DFT results

Task: estimate the r2SCAN ΔSCF on r2SCAN+rVV10 geometries result for an O atom (in ClMoO2; bonded to Mo, and to Ni of the surface) of reacted MoO2Cl2 (split into ClMoO2 (on Ni) and Cl (on Ni)) on clean Ni(111) (coverage 1.20 × 10¹⁴ cm⁻²) (remark: not checked against measurements; other products may be lower).
Answer: O 1s binding energy shift relative to O bonded to Mo in gas-phase MoO2Cl2 (work function of the adsorbate-free surface added) -3.40 eV, O 1s BE shift, initial-state part (adsorbate-free surface WF added, reference: O bonded to Mo in gas-phase MoO2Cl2) -0.40 eV and O 1s BE shift due to final-state effects, referenced to O bound to Mo in MoO2Cl2 vapor (WF of the adsorbate-free surface added to the BE) -3.00 eV